First-principles data

formula  space group  system  method  remark  result
Sc2ZnGeO6  R3  +1.8% shear strain between [11-20] and [1-100]  rigid-ion Morse (force field)  -  elastic strain energy 1.098 meV/atom; shear stress σ_s 1.815 GPa
Ba2LaTaO6  R-3  under biaxial strain of -1% in the (0001) plane  r2SCAN meta-GGA  -  elastic strain energy 2.237 meV/atom; average in-plane stress (σ_xx + σ_yy)/2 (tensile > 0) -2.203 GPa
rhombohedral Al4C3  R-3m  [0001]–[11-20] shear strain: +5.4%  rVV10  -  elastic strain energy 11.20 meV/atom; shear stress σ_s 5.637 GPa
Li2O  P4_2/mnm  +3% equibiaxial strain in (001), other strain components zero  WC  -  elastic strain energy 7.156 meV/atom; average in-plane stress (σ_xx + σ_yy)/2 (tensile > 0) 3.864 GPa
B3N2P  Imm2  -1.5% biaxial strain in the (100) plane  r2SCAN meta-GGA  -  elastic strain energy 8.765 meV/atom; average in-plane stress (σ_xx + σ_yy)/2 (tensile > 0) -11.99 GPa
AlBN2  P-4m2  uniaxial strain ∥ [100]: -3%  r2SCAN meta-GGA  -  elastic strain energy 13.66 meV/atom; longitudinal stress in uniaxial tension (+) or compression (−) -18.23 GPa
Ba4PbO5  I4  +3% equibiaxial strain in (001), other strain components zero  GGA-PBEsol  -  elastic strain energy 17.68 meV/atom; average in-plane stress (σ_xx + σ_yy)/2 (tensile > 0) 4.353 GPa
ordered Cd0.6Hg0.4S  R3m  [0001] axis strained by -3%, remaining dimensions unchanged  GGA-PBEsol  -  elastic strain energy 6.677 meV/atom; longitudinal stress in uniaxial tension (+) or compression (−) -2.860 GPa
orthorhombic Sb2Se3  Pnma  under biaxial strain of -3% in the (010) plane  SevenNet-0+D3(BJ) (machine-learned potential)  -  elastic strain energy 6.141 meV/atom; average in-plane stress (σ_xx + σ_yy)/2 (tensile > 0) -1.339 GPa
Cs2AgAuTe2  P-6m2  uniaxial strain ∥ [0001]: -1%  r2SCAN meta-GGA  -  elastic strain energy 0.368 meV/atom; longitudinal stress in uniaxial tension (+) or compression (−) -0.315 GPa
3R-WS2  -  [11-20]–[1-100] shear strain: +2.4%  GFN1-xTB (tight binding)  -  elastic strain energy 2.559 meV/atom; shear stress σ_s 2.014 GPa
ScAlO3  P2_1/m  under biaxial strain of +1.5% in the (100) plane  r2SCAN meta-GGA  -  elastic strain energy 4.209 meV/atom; average in-plane stress (σ_xx + σ_yy)/2 (tensile > 0) 3.765 GPa
Cs4TlCl5  I4  uniaxial strain ∥ [100]: -2.4%  DFT-LDA  -  elastic strain energy 1.787 meV/atom; longitudinal stress in uniaxial tension (+) or compression (−) -0.623 GPa
ScGaAl2N4  Cmmm  -1% biaxial strain in the (100) plane  r2SCAN meta-GGA  -  elastic strain energy 3.669 meV/atom; average in-plane stress (σ_xx + σ_yy)/2 (tensile > 0) -6.037 GPa
ordered Sn0.25Si0.75  P3m1  +1.5% equibiaxial strain in (0001), other strain components zero  GFN1-xTB (tight binding)  -  elastic strain energy 5.258 meV/atom; average in-plane stress (σ_xx + σ_yy)/2 (tensile > 0) 2.259 GPa
HfSnS4  P3m1  +1.5% biaxial strain in the (0001) plane  MACE-MPA-0+D3(BJ) (machine-learned potential)  -  elastic strain energy 5.395 meV/atom; average in-plane stress (σ_xx + σ_yy)/2 (tensile > 0) 2.553 GPa
L12 Mn3Ge  Pm-3m  +2% biaxial strain in the (001) plane, other dimensions held  HSEsol  doubtful  elastic strain energy 6.392 meV/atom; average in-plane stress (σ_xx + σ_yy)/2 (tensile > 0) 3.200 GPa
NbAgCo3Ni  R3m  under biaxial strain of -0.75% in the (0001) plane  CHGNet 0.3.0 (machine-learned potential)  -  elastic strain energy 1.186 meV/atom; average in-plane stress (σ_xx + σ_yy)/2 (tensile > 0) -2.069 GPa
SnS  P3m1  +1.5% biaxial strain in the (0001) plane, other dimensions held  DFT-LDA  doubtful: it relaxed to a cell whose proportions differ from the given one's by over 8%  elastic strain energy 2.565 meV/atom; average in-plane stress (σ_xx + σ_yy)/2 (tensile > 0) 0.548 GPa
MgCd2HgS4  Pm  -2.4% uniaxial strain along [001]  DFT-LDA  -  elastic strain energy 1.939 meV/atom; longitudinal stress in uniaxial tension (+) or compression (−) -1.105 GPa
Sr2PtH4  I4/mmm  under biaxial strain of +2% in the (001) plane  vdW-DF3-opt1  -  elastic strain energy 3.176 meV/atom; average in-plane stress (σ_xx + σ_yy)/2 (tensile > 0) 1.880 GPa
Bi4O7  P-1  -3% biaxial strain in the (100) plane  GGA-PBEsol  -  elastic strain energy 16.88 meV/atom; average in-plane stress (σ_xx + σ_yy)/2 (tensile > 0) -6.125 GPa
Hf3Fe2Ni  P4/mmm  uniaxial strain ∥ [100]: +3%  GGA-PBEsol  doubtful  elastic strain energy 9.070 meV/atom
BN  Fmm2  [100]–[010] shear strain: +1.5%  rVV10  -  elastic strain energy 0.066 meV/atom; shear stress σ_s 0.153 GPa
ordered Mg0.5Zn0.5O  I4_1/amd  under biaxial strain of -2.25% in the (001) plane  PET-MAD-S 1.6+D3(BJ) (machine-learned potential)  -  elastic strain energy 9.459 meV/atom; average in-plane stress (σ_xx + σ_yy)/2 (tensile > 0) -7.524 GPa
Mg2ZnO3  I4/mmm  +1.6% uniaxial strain along [001], other dimensions held  r2SCAN meta-GGA  -  elastic strain energy 2.005 meV/atom; longitudinal stress in uniaxial tension (+) or compression (−) 4.384 GPa
NaMoTl2F6  Fm-3m  +2% equibiaxial strain in (111), other strain components zero  PET-OMat-S (machine-learned potential)  -  elastic strain energy 3.524 meV/atom; average in-plane stress (σ_xx + σ_yy)/2 (tensile > 0) 1.554 GPa
ordered Ba0.8Sr0.2O  I4/m  [110]–[001] shear strain: +1.12%  rigid-ion Morse (force field)  -  elastic strain energy 0.148 meV/atom; shear stress σ_s 0.209 GPa
zinc-blende AlP  -  uniaxial strain ∥ [111]: +2.4%  GGA-PBEsol  -  elastic strain energy 5.245 meV/atom; longitudinal stress in uniaxial tension (+) or compression (−) 3.481 GPa
Ba2LiAuAs2  P-6m2  under biaxial strain of +1% in the (10-10) plane  HISS+SOC  -  elastic strain energy 1.743 meV/atom; average in-plane stress (σ_xx + σ_yy)/2 (tensile > 0) 1.005 GPa
orthorhombic perovskite YInO3  -  +3% equibiaxial strain in (001), other strain components zero  r2SCAN+D3(BJ)-ATM  -  elastic strain energy 26.52 meV/atom; average in-plane stress (σ_xx + σ_yy)/2 (tensile > 0) 10.26 GPa
MgHg3S2Te2  Pm  under biaxial strain of +0.8% in the (001) plane  r2SCAN meta-GGA  -  elastic strain energy 0.683 meV/atom; average in-plane stress (σ_xx + σ_yy)/2 (tensile > 0) 0.468 GPa